DFT results

## VCo5 in #65
MACE-MPA-0 (machine-learned potential) results
formation energy: -0.07 eV per atom

## NaBrF2 in #194
DFT-PBEsol results
formation energy: -1.75 eV per atom

## SrCaPb2TeS3 in #6
rev-vdW-DF2 results
formation energy: -1.33 eV per atom

## LaRhPb3 in I4mm
DFT-PBEsol results
formation energy: -0.35 eV per atom

## ScInAl2O6 in #164
SevenNet-l3i5 (machine-learned potential) results
formation energy: -2.77 eV per atom

## Sr2AlFeO6 in #225
TPSS results
remark: not the ground state
formation energy: -2.42 eV per atom

## ScNb2B4 in #71
DFT (LDA) results
formation energy: -0.88 eV per atom

## Zr2Hf2CoIrSi4 in #21
DFT-PBEsol results
formation energy: -0.61 eV per atom